Within optB86b-vdW, Li3BrI2 [Imm2, no. 44] is found to have an electron effective mass m* of 0.37 m0.
A sheet of NaCN4H3O [Pmma, no. 51] (1L nanosheet) was studied in rev-vdW-DF2, where its electron effective mass m* equals 1.16 m0.
Within vdW-DF2, CdSiP2 [I-42d] is found to have an electron effective mass m* of 0.10 m0.
calcium zinc oxide (Ca5ZnO6) [C2/m, no. 12] was studied in PBEsol+U, where its electron effective mass m* equals 0.39 m0.
Within GGA-PBEsol, LiTaIrAl intermetallic [F-43m, no. 216] is found to have an electron effective mass m* of 0.32 m0.
barium tin titanium oxide (Ba2SnTiO6) [Fm-3m, no. 225] was studied in LDA (remark: doubtful), where its electron effective mass m* equals 2.81 m0.
Ag2Zn2AlGaTe6 [P1] was studied in r²SCAN, where its electron effective mass m* equals 0.12 m0.
Cd4MnS4Se [I-4] was studied in r²SCAN, where its electron effective mass m* equals 0.13 m0.
Within HSE06+D3, a sheet of As2Se3 [P-3m1] (1 layer) is found to have an electron effective mass m* of 0.11 m0.
Within HSE12s, a sheet of UB2O6 [C2/c] (2 layers) (remark: doubtful) is found to have an electron effective mass m* of 6.81 m0.
Within HSE06+D3(BJ), BiSbS3 [C2/m] is found to have an electron effective mass m* of 0.24 m0.
Within GGA-PBEsol, MgAg2SiTe4 [I-42m, no. 121] is found to have an electron effective mass m* of 0.09 m0.